| formula | symmetry | functional | remark | formation enthalpy [eV/atom] |
|---|---|---|---|---|
| trigonal GeAs2CSe5 | No. 156 | rev-vdW-DF2 | - | 0.37 |
| orthorhombic In2GaP2As | No. 44 | DFT (LDA) | - | -0.26 |
| hexagonal TaSTe | No. 187 | vdW-DF-C09 | doubtful: it includes the strain energy of another functional's geometry | -0.79 |
| trigonal CrSi4NbN6 | No. 164 | DFT (LDA) | doubtful: it includes the strain energy of another functional's geometry | -0.84 |